Simulation summary

formula, space group, system, theory, remark, result
Cu2SiO3, Imm2, -, r2SCAN, has imaginary modes; without LO-TO splitting, highest zone-center phonon frequency 928 cm-1
Ag2SnSiTe4, Fmm2, at 300 K, r2SCAN+rVV10, -, frequency below which heat is carried (50%) 24 cm-1; frequency below which heat is carried (90%) 88 cm-1
BaGa2B2O7, Cmcm, at 300 K, r2SCAN, -, frequency below which heat is carried (50%) 56 cm-1; frequency below which heat is carried (90%) 205 cm-1
spinel Co2SiO4, -, -, r2SCAN+U and HSE06, -, strongest infrared line 805 cm-1; strongest infrared line's intensity 3152 km/mol; total infrared intensity 5057 km/mol; highest polar longitudinal frequency 947 cm-1
RuAsO4, I41md, -, PBEsol+U, -, static dielectric constant 21
magnesium titanium nickel antimonide (MgTiNi2Sb2), I-42d, holes, r2SCAN+SOC, "The undoped crystal's own electrons and holes change the coefficient by 10 μV/K or more up to 10¹⁹ per cm³ at 600 K and up to 10²⁰ at 900 K, and the second set's often at heavier doping and lower temperature too. Those values hang on the gap, and on giving electrons and holes the same relaxation time. HSE06 gives these bands a gap of 0.54 eV", Seebeck coefficient at 900 K (doping 1e+18 per cm³) 92 μV/K; Seebeck coefficient at 900 K (doping 1e+19 per cm³) 170 μV/K; Seebeck coefficient at 900 K (doping 1e+20 per cm³) 315 μV/K; Seebeck coefficient at 900 K (doping 1e+21 per cm³) 167 μV/K
ordered AlSb0.5P0.5, P-4m2, -, r2SCAN+rVV10, -, mean phonon frequency (Al) 292 cm-1; mean phonon frequency (Sb) 129 cm-1; mean phonon frequency (P) 278 cm-1
Ca3Mg2Fe(CO3)6, P-1, at 300 K, r2SCAN+U, -, lattice thermal conductivity 4.5 W/(m K); isotopically pure lattice thermal conductivity 4.5 W/(m K); lattice thermal conductivity in 100 nm grains 3.6 W/(m K); lattice thermal diffusivity 1.9 mm²/s; isochoric heat capacity 2.40 MJ/(m³ K); heat capacity weighted anharmonic linewidth percent of frequency 2.1
AgZnPS4, I-4, at 600 K, r2SCAN, -, lattice thermal conductivity (a) 0.87 W/(m K); lattice thermal conductivity (b) 0.87 W/(m K); lattice thermal conductivity (c) 0.89 W/(m K)
CaAuScSe3, P21/m, -, HSE06+SOC, -, undoped Seebeck coefficient (300 K) -23 μV/K; undoped Seebeck coefficient (600 K) -5 μV/K; undoped Seebeck coefficient (900 K) 0 μV/K
Sb2S3, R-3m, holes, r2SCAN+SOC, "The undoped crystal's own electrons and holes change the coefficient by 10 μV/K or more up to 10¹⁸ per cm³ at 600 K and up to 10¹⁹ at 900 K, and the second set's often at heavier doping and lower temperature too. Those values hang on the gap, and on giving electrons and holes the same relaxation time. r2SCAN usually makes a gap too narrow. HSE06 gives these bands a gap of 0.70 eV", Seebeck coefficient at 600 K (doping 1e+18 per cm³) 424 μV/K; Seebeck coefficient at 600 K (doping 1e+19 per cm³) 469 μV/K; Seebeck coefficient at 600 K (doping 1e+20 per cm³) 284 μV/K; Seebeck coefficient at 600 K (doping 1e+21 per cm³) 124 μV/K
Bi2(SeO3)2(SeO4), C2/c, -, r2SCAN, -, rms displacement along one axis at 298 K (Bi) 0.115 Å; rms displacement along one axis at 298 K (Se) 0.111 Å; rms displacement along one axis at 298 K (O) 0.154 Å
CHKN2, P212121, -, r2SCAN, -, refractive indices for light polarised (along a) 1.602; refractive indices for light polarised (along b) 1.586; refractive indices for light polarised (along c) 1.590
LaInTeO6, P-31c, at 300 K, r2SCAN, -, lattice thermal conductivity (a) 6.2 W/(m K); lattice thermal conductivity (b) 6.2 W/(m K); lattice thermal conductivity (c) 4.9 W/(m K)
barium silicide (Ba2Si), Fm-3m, -, r2SCAN, -, vibrational free energy (50 K) 16 meV/atom; vibrational free energy (100 K) 8 meV/atom; vibrational free energy (200 K) -24 meV/atom; vibrational free energy (298 K) -68 meV/atom; vibrational free energy (600 K) -247 meV/atom; vibrational free energy (1000 K) -545 meV/atom
HgCd2SeS2, Cmc21, electron carriers, r2SCAN+SOC, -, Seebeck coefficient at 600 K (doping 1e+18 per cm³) -297 μV/K; Seebeck coefficient at 600 K (doping 1e+19 per cm³) -129 μV/K; Seebeck coefficient at 600 K (doping 1e+20 per cm³) -43 μV/K
nickel manganese oxide (Ni2Mn3O8), C2/m, at 300 K, r2SCAN+U, -, lattice thermal conductivity within one 100 nm grain (a) 7.1 W/(m K); lattice thermal conductivity within one 100 nm grain (b) 16 W/(m K); lattice thermal conductivity within one 100 nm grain (c) 16 W/(m K)
DyCuGe, P63mc, holes, r2SCAN+SOC, "The undoped crystal's own electrons and holes change the coefficient by 10 μV/K or more up to 10²¹ per cm³ at 300 K, up to 10²¹ at 600 K and up to 10²¹ at 900 K, and the second set's often at heavier doping and lower temperature too. Those values, of which some even have their sign reversed, hang on the overlap, and on giving electrons and holes the same relaxation time. r2SCAN can close a real gap. In the DFT code and without spin-orbit coupling, HSE06 gives these bands no gap", Seebeck coefficient at 900 K (doping 1e+18 per cm³) -29 μV/K; Seebeck coefficient at 900 K (doping 1e+19 per cm³) -29 μV/K; Seebeck coefficient at 900 K (doping 1e+20 per cm³) -27 μV/K; Seebeck coefficient at 900 K (doping 1e+21 per cm³) 8 μV/K
silver mercury aluminum sulfide (AgHg2AlS4), I-42m, -, r2SCAN, -, largest shear thickness coupling k2 14.2 %; largest clamped film e31f 0.84 C/m²; largest harvesting figure 4.9 GPa
BaAu2SiS4, I222, -, r2SCAN and r2SCAN+rVV10, -, electronic permittivity 5.96; ionic permittivity 5.48; refractive index 2.44; birefringence 0.198; reflectance below the gap 0.175; electronic polarisability 28.5 Å³ per formula unit
cesium nickel sulfide (Cs2Ni3S4), P63/mmc, -, r2SCAN+rVV10, -, mean phonon frequency (Cs) 64 cm-1; mean phonon frequency (Ni) 209 cm-1; mean phonon frequency (S) 267 cm-1
scheelite-type PrAsO4, -, electron carriers, HSE06, -, Seebeck coefficient at 600 K (doping 1e+18 per cm³) -715 μV/K; Seebeck coefficient at 600 K (doping 1e+19 per cm³) -517 μV/K; Seebeck coefficient at 600 K (doping 1e+20 per cm³) -325 μV/K; Seebeck coefficient at 600 K (doping 1e+21 per cm³) -150 μV/K
zinc indium tin phosphide (ZnIn2SnP4), I-42m, -, r2SCAN, signs depend on the cell's orientation, ions' part of the Pockels coefficient (r63) 0.68 pm/V; ions' part of the Pockels coefficient (r41) 0.70 pm/V
chromium vanadium molybdenum oxide (CrVMoO7), P-1, at 300 K, r2SCAN+U, -, frequency below which heat is carried in 100 nm grains (50%) 88 cm-1; frequency below which heat is carried in 100 nm grains (90%) 319 cm-1